Simulation summary

WTlBr₆ (C2/c); r²SCAN+U+rVV10; net moment 0.0 μB per atom
AlB2-type CrB2 (P6/mmm); DFT-r2SCAN; net moment 0.0 μB per atom